DFT results

Crystal; Case; Theory; Remark; Bond dissociation energy (BDE) at 0 K [eV]
gas-phase dissociation GeMe3(SiCl3) → GeMe2(SiCl3) + CH3; -; ωB97M-V//ωB97X-D3(BJ); not checked against measurements; 3.34
reaction ZrH4(g) → ZrH3(g) + H(g); -; ωB97M-V//ωB97X-D3(BJ); not checked against measurements; 3.07
reaction C2F5COF(g) → CF3CF2CO(g) + F(g); parent molecule: pentafluoropropionyl fluoride; ωB97M-V//ωB97X-D3(BJ); not checked against measurements; 5.07
cleavage of the Co(SiCl3)(CO)–CO bond in gas-phase Co(SiCl3)(CO)2; -; ωB97M-V//ωB97X-D3(BJ); "not checked against measurements; a ground state's spin is unsure"; 0.78
reaction VO2Br(g) → VOBr(g) + O(g); -; CCSD(T)//ωB97X-D3(BJ); "not checked against measurements; some of this molecule's thresholds have a large triples correction"; 5.79
reaction HfF4(CO)(g) → HfF3(CO)(g) + F(g); -; PBE0-D3(BJ)//ωB97X-D3(BJ); not checked against measurements; 6.23
reaction GaHCl2(g) → GaHCl(g) + Cl(g); -; CCSD(T)//ωB97X-D3(BJ); not checked against measurements; 4.36
cleavage of the Ni(PF3)–PF3 bond in gas-phase Ni(PF3)2; -; PBE0-D3(BJ)//ωB97X-D3(BJ); not checked against measurements; 1.68
gas-phase dissociation TMCTS → C4H15O4Si4 (SMILES C[Si]1O[SiH](C)O[SiH](C)O[SiH](C)O1) + H; parent molecule: 2,4,6,8-tetramethylcyclotetrasiloxane; ωB97M-V//ωB97X-D3(BJ); not checked against measurements; 4.09
the gas-phase dissociation Ti(GeH3)Cl3 → TiCl3 + GeH3; -; ωB97M-V//ωB97X-D3(BJ); not checked against measurements; 1.46
gas-phase dissociation SiMe3Cl → SiMe3 + Cl; -; r2SCAN-D4//ωB97X-D3(BJ); not checked against measurements; 4.95
the gas-phase dissociation PO(OH)2 → P(OH)2 + O; -; PBE0-D3(BJ)//ωB97X-D3(BJ); not checked against measurements; 5.34
the gas-phase dissociation SiHCl → SiH + Cl; -; r2SCAN-D4//ωB97X-D3(BJ); not checked against measurements; 4.41
reaction CFClBr(g) → CClBr(g) + F(g); -; B2GP-PLYP-D3(BJ)//ωB97X-D3(BJ); not checked against measurements; 4.21
gas-phase dissociation Al(iPr)Cl2 → Al(iPr)Cl + Cl; -; PBE0-D3(BJ)//ωB97X-D3(BJ); not checked against measurements; 4.93
gas-phase dissociation Me-amd → CH3NCNCH3 + CH3; parent molecule: the neutral radical of the N,N'-dimethylacetamidinato ligand; B2GP-PLYP-D3(BJ)//ωB97X-D3(BJ); not checked against measurements; 0.88
gas-phase dissociation Si(OMe)2(OiPr) → Si(OMe)2 + OiPr; -; B2GP-PLYP-D3(BJ)//ωB97X-D3(BJ); not checked against measurements; 2.95
cleavage of the Mo(CO)3(NH3)–CO bond in gas-phase Mo(CO)4(NH3); -; B2GP-PLYP-D3(BJ)//ωB97X-D3(BJ); not checked against measurements; 1.62
gas-phase dissociation CoMe(CO)2 → CoMe(CO) + CO; -; ωB97M-V//ωB97X-D3(BJ); not checked against measurements; 0.75
gas-phase dissociation ZnCl2(NCMe) → ZnCl(NCMe) + Cl; NCMe: acetonitrile; B2GP-PLYP-D3(BJ)//ωB97X-D3(BJ); not checked against measurements; 4.56
reaction MoO(NH2)(g) → Mo(NH2)(g) + O(g); -; PBE0-D3(BJ)//ωB97X-D3(BJ); "not checked against measurements; a structure keeps a stray imaginary mode"; 6.32
gas-phase dissociation GeMe3(OH) → GeMe3 + OH; -; PBE0-D3(BJ)//ωB97X-D3(BJ); not checked against measurements; 4.40
gas-phase dissociation InH2(OiPr) → InH(OiPr) + H; -; CCSD(T)//ωB97X-D3(BJ); not checked against measurements; 2.96
the gas-phase dissociation CClBr3 → CClBr2 + Br; -; CCSD(T)//ωB97X-D3(BJ); not checked against measurements; 2.26
the gas-phase dissociation BHEt2 → BEt2 + H; -; PBE0-D3(BJ)//ωB97X-D3(BJ); not checked against measurements; 4.21
the gas-phase dissociation Mg(NMe2) → Mg + NMe2; -; ωB97M-V//ωB97X-D3(BJ); not checked against measurements; 1.03
gas-phase dissociation ZrCpCl3 → ZrCl3 + Cp; -; B2GP-PLYP-D3(BJ)//ωB97X-D3(BJ); not checked against measurements; 4.44
gas-phase dissociation GaHMeCl → GaHMe + Cl; -; PBE0-D3(BJ)//ωB97X-D3(BJ); not checked against measurements; 4.59
the gas-phase dissociation SiCl2(NCO) → SiCl2 + NCO; -; r2SCAN-D4//ωB97X-D3(BJ); not checked against measurements; 3.36
the gas-phase dissociation LaS → La + S; -; ωB97M-V//ωB97X-D3(BJ); "not checked against measurements; includes a large, rough spin-orbit shift; an atom's spin-orbit lowering may be too small"; 5.61
gas-phase dissociation AlMe(CF3) → AlMe + CF3; -; r2SCAN-D4//ωB97X-D3(BJ); not checked against measurements; 1.97
reaction SiClBrI2(g) → SiClI2(g) + Br(g); -; B2GP-PLYP-D3(BJ)//ωB97X-D3(BJ); not checked against measurements; 3.63